First-principles data

## HfZr$_{5}$AlAs$_{2}$ in Amm2, #38
r²SCAN results
DOS within ~0.4 eV of E$_{F}$: 0.417 states/eV per atom
polycrystalline shear modulus in the Voigt-Reuss-Hill approximation: 67.71 GPa
aggregate Young's modulus Y (VRH): 172.2 GPa
alloy formation enthalpy from the P$\bar{6}$2m parent compounds Zr$_{6}$AlAs$_{2}$ and Hf$_{6}$AlAs$_{2}$: 17.09 meV atom⁻¹
Poisson's ratio (Hill): 0.271
polycrystalline longitudinal sound velocity: 5.399 km/s

## PbMn2Cl6 in P-31m, (11-20) surface, 9.7 Å film
r2SCAN+rVV10 results
calculated band-gap energy: 2.7 eV

## Ba$_{2}$CaPt$_{7}$B$_{2}$ in C2/m, #12, neutral Pt antisite on the Ba site, 36-atom supercell, elemental reference states
r²SCAN results
defect formation energy: 2.9 eV

## BaSiF6 in Fm-3m
DFT-LDA results
average electronic part of the relative permittivity: 1.809
long-wavelength refractive index n$_{∞}$ averaged over polarisation directions: 1.345
n$_{e}$ − n$_{o}$: 0.000

## RbBeCl3 in Cmc21, neutral F interstitial, 30-atom cell
CAM-B3LYP results
calculated highest occupied to lowest unoccupied eigenvalue gap: 5.373 eV
total magnetization of the cell: 1 Bohr magnetons
largest on-site spin moment: 0.418 Bohr magnetons

## CsRbMgSn in Amm2, #38, neutral Mg antisite on the Sn site (site 1 of 2), 32-atom supercell
GGA-PBEsol results
remark: doubtful: the moment doesn't fit the electron count, so bands are partly filled on this k-mesh
total magnetization of the cell: 1.583 Bohr magnetons
largest on-site spin moment: 0.137 Bohr magnetons

## MnNi$_{5}$ (010) in Cmmm, #65, 10.5 Å thick layer
HSEsol results
calculated band-gap energy: 0.0 eV

## CdZn$_{2}$S$_{2}$Se (11$\bar{2}$0) in R3m, #160, 3.9 Å thick layer
r²SCAN results
ionization energy: 6.3 eV

## BaCaZnBi$_{2}$ in Cmc2$_{1}$, #36
HSE results
unit-cell edge length a: 4.779 Å
unit-cell parameter b: 18.63 Å
cell length c: 7.523 Å
density ρ: 6.554 g/cm³
mean nearest-neighbour (NN) spacing: 3.068 Å
shortest interatomic distance: 2.834 Å

## MgMnO$_{2}$ in P2$_{1}$/m, #11, neutral Mn antisite on the Mg site (site 2 of 2), 32-atom supercell
r²SCAN results
average outward relaxation of the first-neighbor shell around the defect: 0.058 Å
maximum change in position of a host atom: 0.076 Å

## HgGeS, (11-20) film, about 9 Å thick, with Si for the outermost Ge
DFT-LDA results
electron affinity: 4.8 eV

## thulium trihydride (TmH$_{3}$) in P6$_{3}$/mmc, #194
PBEsol+SOC results
DOS within ~0.2 eV of E$_{F}$: 1.886 states/eV per atom
largest on-site spin moment: 1.468 Bohr magnetons
maximum absolute local orbital moment: 2.524 Bohr magnetons